{"formula": "1T-SnS2", "xc": "r2SCAN+rVV10", "net magnetization [μ_B/atom]": 0.0}
{"formula": "Sc3BN", "sg": "R-3m", "xc": "r2SCAN", "net magnetization [μ_B/atom]": 0.0}
{"formula": "Mo3N4", "sg": "Pnnm", "xc": "r2SCAN", "net magnetization [μ_B/atom]": 0.0}
{"formula": "BeB2S4", "sg": "Pc", "xc": "r2SCAN", "net magnetization [μ_B/atom]": 0.0}